| crystal | symmetry | system | theory | calculated band gap [eV] | measured |
|---|---|---|---|---|---|
| (010)-oriented monoclinic BiSb3Se2Te4 surface | Cm | 4.2 Å thin film | HSE06@PBE | 1.92 | - |
| (110)-oriented zinc-blende ZnTe surface | - | 6.5 Å thin film | HSE06@PBE | 2.42 | bulk ZnTe (sphalerite, F-43m): band gap = 2.25 eV (at Γ) |